{"formula": "complex of two neighboring N_Se defects, one in each Se plane, in free-standing single-layer 2H-WSe₂", "xc": "dielectric-dependent range-separated hybrid r²SCAN", "remark": "such values missed their lab check", "acceptor ionization energy (0/1−) [eV]": 1.46, "(0/1−) CTL below the CBM [eV]": 1.12, "(0/-1) charge transition level relative to the vacuum level [eV]": -4.31, "(1−/2−) CTL above the VBM [eV]": 1.96, "(1−/2−) CTL below the CBM [eV]": 0.62, "(-1/-2) charge transition level relative to the vacuum level [eV]": -3.81}
{"formula": "an extra Bi atom in organosilicate glass (SiCOH) with CH2 as a quarter of its bridges", "case": "mean over cells' lowest sites", "xc": "PBEsol on r²SCAN geometries", "remark": "not checked against measurements; the glass is a bond-switching model; inside a band", "(3+/2+) CTL above the VBM [eV]": -0.59}
{"formula": "substitutional nitrogen impurity (N_O) in low-density (5.24 g cm⁻³) amorphous InGaZnO₄", "case": "mean over 3 sites with 1 In + 1 Ga + 1 Zn around the replaced O", "xc": "hybrid DFT (HSE06)", "remark": "a learned potential made the glass; not checked against measurements, and a related check on crystals missed", "(1+/1−) CTL above the VBM [eV]": 1.23}
{"formula": "quartz (silica)", "sg": "No. 154", "case": "Sb atom occupying a Si lattice site (Sb_{Si})", "xc": "r²SCAN with HSE06 band edges", "remark": "the host's gap may be too narrow; this method missed its lab check", "(1+/0) CTL above the VBM [eV]": 3.48, "donor ionization energy (1+/0) [eV]": 4.31, "acceptor ionization energy (0/1−) [eV]": 4.05, "(0/1−) CTL below the CBM [eV]": 3.74}
{"formula": "zinc-blende gallium arsenide", "sg": "No. 216", "case": "native As interstitial (Asᵢ), most favourable atomic arrangement for each defect charge", "xc": "DFT (r2SCAN)", "acceptor ionization energy (0/1−) [eV]": 0.70, "linear pressure coefficient of ε(0/-1) − E_VBM [meV/GPa]": 11, "∂(E_CBM − ε(0/-1))/∂P [meV/GPa]": 100}
{"formula": "β-Ga2O3", "sg": "C2/m", "case": "Fe on Ga's site, on the Ga site with 6 O neighbours at a mean 2.00 Å, net spin 5 μB at charge 0 and 4 μB at charge -1", "experiment": "Ga2O3 (β, C2/m): defect level below the conduction band 0.8 eV (for Fe, deep acceptor, mainly on octahedral Ga(II) site)", "xc": "DD-r²SCAN", "remark": "this level is far from its measurements", "acceptor ionization energy (0/1−) [eV]": 4.56, "(0/1−) CTL below the CBM [eV]": 0.98}
{"formula": "C_Se in free-standing monolayer InSe", "xc": "r²SCAN+rVV10 + SOC", "remark": "such values missed their lab check", "(1+/0) CTL above the VBM [eV]": -0.02, "donor ionization energy (1+/0) [eV]": 2.06, "(+1/0) charge transition level relative to the vacuum level [eV]": -6.26, "acceptor ionization energy (0/1−) [eV]": 1.32, "(0/1−) CTL below the CBM [eV]": 0.72, "(0/-1) charge transition level relative to the vacuum level [eV]": -4.92}
{"formula": "wurtzite aluminum nitride", "sg": "No. 186", "case": "Ge atom occupying an Al lattice site (Ge_{Al}), M_tot = 1 μ_B at q = 0, M_tot = 0 μ_B at q = -1", "xc": "HISS", "remark": "one charge is never the lowest (negative U); this method missed its lab check", "acceptor ionization energy (0/1−) [eV]": 4.78, "(0/1−) CTL below the CBM [eV]": 1.84}
{"formula": "BN (boron nitride)", "sg": "No. 216", "case": "O atom occupying a N lattice site complexed with a vacancy on the B sublattice (O_{N}–V_{B}), most favourable atomic arrangement for each defect charge", "xc": "hybrid DFT (HSE06)", "remark": "not checked against measurements", "(1−/2−) CTL above the VBM [eV]": 2.86, "linear pressure coefficient of ε(-1/-2) − E_VBM [meV/GPa]": 6, "∂(E_CBM − ε(-1/-2))/∂P [meV/GPa]": -2}
{"formula": "4H-silicon carbide", "sg": "No. 186", "case": "Ca atom occupying a Si lattice site (Ca_{Si}), Si_k site, net magnetic moment 2 μB when the charge is 0 and 1 μB when it is -1", "xc": "HISS", "remark": "the spin is unsure; this method missed its lab check", "acceptor ionization energy (0/1−) [eV]": 1.38, "(0/1−) CTL below the CBM [eV]": 2.30}
{"formula": "Te on S's site in free-standing monolayer 1T-ZrS2", "xc": "r²SCAN+rVV10 + SOC", "remark": "such values missed their lab check", "(2+/0) CTL above the VBM [eV]": -0.03, "(2+/0) CTL below the CBM [eV]": 1.52, "(+2/0) charge transition level relative to the vacuum level [eV]": -6.78}
{"formula": "single Sb impurity atom in fluorosilicate glass (FSG) (SiOF) with 7% F", "case": "most stable site in each amorphous cell, cell-averaged", "xc": "HSE06 on r²SCAN geometries", "remark": "not checked against measurements; the glass is a bond-switching model", "(3+/2+) CTL above the VBM [eV]": 1.19, "(2+/1+) CTL above the VBM [eV]": 2.22, "(1+/0) CTL above the VBM [eV]": 3.75, "acceptor ionization energy (0/1−) [eV]": 6.37}